DFT results

According to PBE, Ti5V2Ag21 [P-3m1] has a unit-cell parameter a of 5.896 Å and a c of 16.51 Å.
At the PBEsol level, Cs2SnGeBr3Cl3 [Pmmm] shows a unit-cell parameter a of 5.493 Å, a lattice constant b of 5.653 Å, a c of 10.70 Å, a mass per unit volume of 4.015 g cm⁻³ and a mean nearest-neighbour (NN) spacing of 2.926 Å.
According to PBE+D3(BJ), NbSSe [P-6m2] (+1.5% uniaxial strain along [0001]) has a unit-cell parameter a of 3.358 Å, a c of 24.05 Å, a mass per unit volume of 5.769 g cm⁻³, a mean nearest-neighbour (NN) spacing of 2.520 Å, a min. Nb–1NN distance of 2.463 Å and a maximum first-shell bond length around niobium of 2.598 Å.
At the PBE level, HgSiN2 [P3m1] shows a unit-cell parameter a of 3.134 Å, a c of 5.958 Å, a mass per unit volume of 8.410 g cm⁻³, a mean nearest-neighbour (NN) spacing of 1.863 Å, a min. N–1NN distance of 1.639 Å and a maximum first-shell bond length around nitrogen of 1.922 Å.
At the PBE+U level, CoFe2VO6 [P-1] shows a unit-cell parameter a of 5.145 Å, a lattice constant b of 5.229 Å and a c of 7.599 Å.
At the PBEsol level, VFeC [P3m1] shows a unit-cell parameter a of 2.861 Å, a c of 4.151 Å, a mass per unit volume of 6.705 g cm⁻³, a mean nearest-neighbour (NN) spacing of 1.928 Å, a min. V–1NN distance of 1.997 Å and a maximum first-shell bond length around vanadium of 1.997 Å.
At the PBEsol level, GeSi2 [Cm] (+0.75% biaxial strain in the (001) plane) shows a unit-cell parameter a of 20.29 Å, a lattice constant b of 3.932 Å, a c of 6.733 Å, a mass per unit volume of 3.365 g cm⁻³, a mean nearest-neighbour (NN) spacing of 2.379 Å and a min. Ge–1NN distance of 2.398 Å.
At the PBE level, Nb3W4 [Cm] shows a unit-cell parameter a of 18.56 Å, a lattice constant b of 4.567 Å, a c of 2.793 Å, a mass per unit volume of 14.30 g cm⁻³, a mean nearest-neighbour (NN) spacing of 2.759 Å and a conventional unit cell angle β of 95.76 degrees.